Calculated properties

crystal & space group & method & lattice constant a [Å] & c lattice constant [Å] & volumetric mass density [g/cm³] & mean nearest-neighbour (NN) spacing [Å] \\
\hline
Ti3S2Se4 & No. 156 & r2SCAN+D3(BJ) & 3.489 & 17.85 & 4.621 & 2.486 \\